Calculated properties

In2NAs (R3m), neutral As vacancy, 28-atom cell | vdW-DF-cx | density of states within about 0.4 eV of the Fermi level 0.140 states/eV per atom
CuNi3I8 (C2/m, no. 12), free-standing 2D crystal, 2-layer | PBE+D3(BJ) | work function 5.2 eV
Ga2TeS (R3m, no. 160), free-standing 2D crystal, 1L | SCAN | hole mass (harmonic mean over directions) 0.178 m_e
InAl2 (P-3m1), (10-10) surface, 10.6 Å film | PBE+D3(BJ) (remark: doubtful: it includes the strain energy of another functional's geometry) | surface energy 0.7 J/m²
CoWP (Pnma, no. 62) | PBE | density of states within about 0.4 eV of the Fermi level 0.617 states/eV per atom
Mg2Zn3S5 (R3m, no. 160), (11-20) facet, 5.8 Å thick film | PBEsol | ionization potential 6.1 eV
Ni3Cl5Br (Cm, no. 8), free-standing 2D crystal, 1L | vdW-DF2 (remark: doubtful) | ionization potential 6.7 eV
InGa2Al2Sb5 (R3m), (11-20) surface, 8.9 Å film | PBE | mean distance to the nearest neighbour 2.702 Å | distance between the film's outermost nuclei 7.807 Å | shortest distance between two atoms 2.669 Å